DFT results

## dissociation of gas-phase HfH2F⁺ into HfHF⁺ and H
ωB97M-V//ωB97X-D3(BJ) results
remark: not checked against measurements
reaction energy for dissociation at 0 K: 2.96 eV

## Cp adsorbed on Si-terminated CoSi2(111)
RPBE//rev-vdW-DF2 results
remark: the same calculation in rev-vdW-DF2 missed its lab check
formation energy relative to CH4(g) and H2(g): 6.96 eV